Calculated properties

PdHgPb4 (I422), +1% uniaxial strain parallel to [001]; r2SCAN; average Poisson strain -0.451 %
ordered Cd0.5Zn0.5O (P-4m2), +2.4% biaxial strain parallel to (001); HSE06; calculated direct band gap 1.498 eV